Within PBEsol on HSE06 geometries, a native O interstitial in A-type lanthana (paramagnetic S = 1/2 center, net charge -1, roughly C2h geometry) (remark: this charge is never the stable one) is found to have a summed spin population Σρ(La) of 0.01 electrons and a summed spin population Σρ(O) of 1.00 electrons.